First-principles data

the reaction PhEt* → cyclo[C(CH2CH2)CHCHCHCHCH]* + H* on Ru(10-15) (PhEt: ethylbenzene) was studied in harmonic transition-state theory on rev-vdW-DF2 (remark: this method missed its lab check on barriers), where its log10 of the rate constant of the forward reaction in s⁻¹ at 200 °C equals 9.5, its log10 of the rate constant of the forward reaction in s⁻¹ at 300 °C equals 10.0, its log10 of the rate constant of the forward reaction in s⁻¹ at 400 °C equals 10.3, its log10(k_rev/s⁻¹) at 300 °C, per site at unit coverages equals 6.5 and its log10 of the reaction probability per gas-surface collision at 300 °C equals 0.0.
Within harmonic transition-state theory on RPBE//rev-vdW-DF2, CH₃CH₂I(ads) → CH₂CH₂I(ads) + H(ads) on Mo(110) at a CH₂CHCH₂ precoverage of 2.7 nm⁻² (A = 1.12 nm²) (remark: the barrier may be too high, as the path starts above the reactants' lowest state; the saddle is mainly another motion than the bond's breaking; further bonds break past the saddle) is found to have a log10 of the rate constant of the forward reaction in s⁻¹ at 200 °C of 6.9, a log10 of the rate constant of the forward reaction in s⁻¹ at 300 °C of 7.9, a log10 of the rate constant of the forward reaction in s⁻¹ at 400 °C of 8.5 and a log10(k_rev/s⁻¹) at 300 °C, per site at unit coverages of 9.5.